Simulation summary

With r2SCAN+rVV10 with HSE06 band edges, we obtain for the R3̄m Bi₂Te₂S(0001)/Cmcm DyCl₃(010) heterojunction (remark: 4f levels left out) a VBO (film relative to the substrate) of 3.03 eV.